Computed values

According to r2SCAN, Al2BeSe4 [I-4] has an elastic modulus c11 of 78.6 GPa, an elastic modulus c12 of 38.9 GPa, an elastic modulus c13 of 36.2 GPa, an elastic modulus c33 of 82.2 GPa, an elastic modulus c44 of 43.8 GPa and an elastic modulus c66 of 47.7 GPa.
At the r2SCAN+rVV10 level, Sr3GeS4 [Pmm2] shows a minimum Ge–S interatomic distance of 2.54 Å and a minimum Sr–S interatomic distance of 2.92 Å.